Computed values

Q: What does r²SCAN+SOC give for L12 Al3Zr [Pm-3m] (r2SCAN structure)?
A: The areal ballistic conductance for transport normal to the (001) plane is 0.770 ×10¹⁵ S/m², the areal ballistic conductance for transport normal to the (110) plane is 0.767 ×10¹⁵ S/m² and the areal ballistic conductance for transport normal to the (111) plane is 0.760 ×10¹⁵ S/m².

Q: What does r²SCAN+rVV10 give for SiF4 on the bare (110) surface of rutile SnO2 (undissociated, 0.78 molecules/nm²) (remark: at best metastable, as a reacted form is lower in r2SCAN+rVV10)?
A: The d_min(F_ads-Sn_surf) is 2.15 Å, the d_min(Si_ads-O_surf) is 1.83 Å and the largest change in silicon-fluorine bond length on adsorption is 0.192 Å.